hexagonal Bi2O9Si3 [No. 176], substitutional gadolinium on the bismuth site, site fraction 1/4
functional: PBEsol+SOC
net spin moment of the cell: 6.954 μB
largest spin moment on one atom: 6.741 μB
largest orbital moment on one atom, in size: 0.018 μB

orthorhombic O4PV [No. 63], neutral phosphorus vacancy, cell size N_atoms = 36
functional: r2SCAN+D3(BJ)-ATM
remark: not the ground state
net spin moment of the cell: 7 μB
largest spin moment on one atom: 1.296 μB

MnO8Pt3, substitutional antimony on the platinum site in a sheet, site fraction 1/9
functional: r2SCAN
net spin moment of the cell: 10 μB
largest spin moment on one atom: 3.188 μB

ε-CoSi, substitutional copper on the silicon site, site fraction 1/16
functional: r2SCAN
remark: doubtful: the moment doesn't fit the electron count, so bands are partly filled on this k-mesh
net spin moment of the cell: 3.843 μB
largest spin moment on one atom: 0.571 μB

K3Cu2O4 [Cmcm], neutral H interstitial, 36-atom cell
functional: r2SCAN
net spin moment of the cell: 3 μB
largest spin moment on one atom: 0.567 μB

fergusonite LaNbO4, substitutional palladium on the niobium site, site fraction 1/4
functional: r2SCAN+D3(BJ)
net spin moment of the cell: 1 μB
largest spin moment on one atom: 0.311 μB

orthorhombic S4SnTi [No. 17], substitutional aluminum on the tin site, site fraction 1/4
functional: r2SCAN
net spin moment of the cell: 0.998 μB
largest spin moment on one atom: 0.303 μB

monoclinic Ge3O8Ti [No. 10], neutral germanium vacancy (site 1 of 2), cell size N_atoms = 48
functional: PBEsol
remark: doubtful: the moment doesn't fit the electron count, so bands are partly filled on this k-mesh
net spin moment of the cell: 2.333 μB
largest spin moment on one atom: 0.433 μB

trigonal SSe3W2 [No. 156], neutral tungsten vacancy (site 1 of 4), cell size N_atoms = 48
functional: rVV10
remark: doubtful: the moment doesn't fit the electron count, so bands are partly filled on this k-mesh
net spin moment of the cell: 0.644 μB
largest spin moment on one atom: 0.092 μB

GeS2 [Fdd2], Ir substituting for Ge (site 1 of 2), 8.33% Ir
functional: r2SCAN
net spin moment of the cell: 1 μB
largest spin moment on one atom: 0.388 μB

monoclinic Cd3S2Se3Zn2 [No. 8], substitutional arsenic on the selenium site (next to 1 Cd and 3 Zn), site fraction 1/9
functional: HLE16
remark: doubtful
net spin moment of the cell: 1 μB
largest spin moment on one atom: 0.301 μB

Bi2MoO6 [P42/mnm], Sn substituting for Bi, 25% Sn
functional: PBE0
net spin moment of the cell: 1 μB
largest spin moment on one atom: 0.561 μB

Pb8SSe6Te [Cmmm], Sb substituting for Se (site 2 of 2), 1 in 12
functional: rev-vdW-DF2
remark: doubtful
net spin moment of the cell: 0.324 μB
largest spin moment on one atom: 0.053 μB

Zr6Si2O15F [P1], close pair
functional: PBEsol
remark: doubtful: the moment doesn't fit the electron count, so bands are partly filled on this k-mesh
net spin moment of the cell: 1.778 μB
largest spin moment on one atom: 0.201 μB

triclinic Ba3Cs2Cu2S10Sb2 [No. 2], substitutional tin on the antimony site, site fraction 1/4
functional: LDA
net spin moment of the cell: 0.936 μB
largest spin moment on one atom: 0.104 μB

orthorhombic AsLaS [No. 62], neutral arsenic on the sulfur site, cell size N_atoms = 48
functional: MS1
net spin moment of the cell: 0.997 μB
largest spin moment on one atom: 0.256 μB

wurtzite-stannite Cu2CdGeS4 [Pmn21], Br substituting for S (site 2 of 3), 1 in 16
functional: r2SCAN
net spin moment of the cell: 1 μB
largest spin moment on one atom: 0.205 μB

hexagonal MoSe3TeW [No. 187], neutral tellurium on the tungsten site, cell size N_atoms = 48
functional: vdW-DF2
remark: doubtful: the moment doesn't fit the electron count, so bands are partly filled on this k-mesh
net spin moment of the cell: 0.679 μB
largest spin moment on one atom: 0.225 μB

thortveitite-type In2O7Si2, substitutional copper on the silicon site, site fraction 1/6
functional: r2SCAN
net spin moment of the cell: 3 μB
largest spin moment on one atom: 1.134 μB

tetragonal ClEuH [No. 129], substitutional lanthanum on the europium site, site fraction 1/8
functional: PBEsol+SOC
remark: doubtful
net spin moment of the cell: 48.84 μB
largest spin moment on one atom: 6.600 μB
largest orbital moment on one atom, in size: 0.124 μB

Ba2TlPCl2 [P-6m2], neutral Tl-on-Ba antisite, 24-atom cell
functional: PBEsol
net spin moment of the cell: 1 μB
largest spin moment on one atom: 0.095 μB

trigonal O6UV2 [No. 162], neutral vanadium vacancy, cell size N_atoms = 27
functional: HSE06
net spin moment of the cell: 7 μB
largest spin moment on one atom: 1.288 μB

L12 PtNi3 [Pm-3m], Ga substituting for Ni, 1 in 24
functional: r2SCAN
remark: doubtful
net spin moment of the cell: 21.36 μB

Th3N4 [R-3m], neutral Th vacancy (6-fold site), 28-atom cell
functional: SOGGA
remark: doubtful
net spin moment of the cell: 0.219 μB
largest spin moment on one atom: 0.017 μB

LaOH [R-3m], neutral H vacancy, 24-atom cell
functional: r2SCAN
net spin moment of the cell: 1 μB
largest spin moment on one atom: 0.051 μB

rhombohedral CaO3Ti [No. 148], substitutional nitrogen on the oxygen site, site fraction 1/24
functional: r2SCAN
net spin moment of the cell: 1 μB
largest spin moment on one atom: 0.669 μB

15R-CSi [No. 160], substitutional vanadium on the silicon site (site 5 of 5), site fraction 1/35
functional: r2SCAN
net spin moment of the cell: 1 μB

monoclinic FeNaO2 [No. 7], substitutional tin on the iron site, site fraction 1/8
functional: optB88-vdW
net spin moment of the cell: 4 μB
largest spin moment on one atom: 3.622 μB

rhombohedral Br6KNaPb2 [No. 146], neutral sodium on the lead site (site 1 of 2), cell size N_atoms = 30
functional: PBEsol
remark: doubtful
net spin moment of the cell: 0.453 μB
largest spin moment on one atom: 0.028 μB

tetragonal Cl2CsF2K [No. 107], neutral chlorine vacancy (5-fold site), cell size N_atoms = 30
functional: r2SCAN
net spin moment of the cell: 1 μB
largest spin moment on one atom: 0.520 μB

monoclinic CCsF3O [No. 14], substitutional aluminum on the carbon site, 12.5% Al-doped
functional: PBEsol
net spin moment of the cell: 1 μB
largest spin moment on one atom: 0.717 μB

MgCd5S4Te2 [P3m1], Sb substituting for Te (next to 4 Cd), 1 in 8
functional: r2SCAN
remark: doubtful: the moment doesn't fit the electron count, so bands are partly filled on this k-mesh
net spin moment of the cell: 0.556 μB
largest spin moment on one atom: 0.169 μB